Task: estimate the r2SCAN result for an O atom (bonded to 1 Ga and 3 Zn; 3.23 Å from the defect) at an O vacancy (charge 0; the missing O was bonded to 2 In and 2 Zn; nearest metals In at 1.4 Å, Zn at 2.0 Å, Zn at 2.0 Å, Zn at 3.3 Å and Ga at 3.3 Å) in amorphous InGaZnO4 (cooled at 270 K/ps) (remark: not checked against measurements; a learned potential made the glass; the structure isn't a minimum in HSE06; includes a lasting rearrangement of the glass; with the core hole its sign may differ).
Answer: ΔEB(O 1s, initial state) with respect to the pristine-film O average 0.03 eV and initial-state O 1s core-level binding energy shift relative to the same atom in the defect-free structure 0.09 eV